First-principles data

| Crystal | Symmetry | System | Functional | Calculated smallest direct gap [eV] |
|---|---|---|---|---|
| Ga$_4$NP$_2$As | No. 8 | (001) in-plane biaxial strain of +1.2% | Hartree-Fock | 6.277 |